First-principles data

Crystal & System & Theory & Remark & log10 of the rate constant from the adsorbed state in s⁻¹ at 250 °C \\
\hline
amorphous SiO2 with 4.1 OH per nm² & reaction Mo(cht)(CO)3 → Mo(cht)(CO)2* + CO (Mo(cht)(CO)3 = tricarbonyl(cycloheptatriene)molybdenum) at a full inhibitor layer of butylphosphonic acid (bound by BuPO3H2 + OH* → PC4H10O3* + H2O; 3.4 per nm²), 1.45 nm² cell, gas at 10 Pa & transition-state theory on ωB97M-V//r2SCAN+rVV10 & not checked against measurements; from a constrained structure, not a true saddle; one patch of a glass that a learned potential made; the slab has a lower form; with estimated vibrations & -17.6 \\